Simulation summary

PBEsol predicts that the band of the O-H stretch of weakly hydrogen-bonded OH bonded to Si (3 modes per cell) at the reacting site after the step O-MoCl4* + BEt3 → O-MoEtCl3* + BEt2Cl (earlier: MoCl5 binds at O-H and loses Cl as HCl) on OH-terminated α-cristobalite SiO2(101) with 4.9 single Si-OH groups per nm² (1.6 nm² cell) (remark: not checked against measurements; the product may have lower forms) has an out-of-plane IR intensity per cell of 270 km/mol. r2SCAN predicts that an In atom (bonded to 6 O; 3.76 Å from the defect) at an O vacancy with one H 4.6 Å away (charge -1; as H on metal; the missing O was bonded to 3 In and 1 Zn; the metals nearest to the vacant site are In at 1.7 Å, In at 2.3 Å, In at 2.5 Å, In at 2.5 Å and Zn at 3.5 Å) in amorphous In-Zn oxide (In:Zn = 1:1) (remark: such values missed their lab check, which had only other elements; a learned potential made the glass; it may ionize in a larger cell; metals trap two of the electrons, and in HSE06 such forms are almost never as stable as charge +1) has an indium-115 quadrupolar coupling C_Q of 235 MHz and an EFG asymmetry parameter η of 0.50. r²SCAN with semicore states gives an O atom (bonded to 2 In, 1 Ga and 1 Zn at 1.86 to 2.23 Å) in amorphous mixed oxide of indium, gallium and zinc in the atomic proportions 3:2:1 (defect-free, quenched sample 4) (remark: such values missed their lab check; a learned potential made the glass) an electric quadrupole coupling constant C_Q of the O-17 nucleus of -2.07 MHz. HISS gives aluminum on the arsenic site (AlAs) in zinc-blende aluminum arsenide (net spin 1 μB at charge -1 and 0 μB at charge -2) (remark: such values missed their lab check) an emission bandwidth at 0 K for hole capture by a center of charge -2 of 0.21 eV.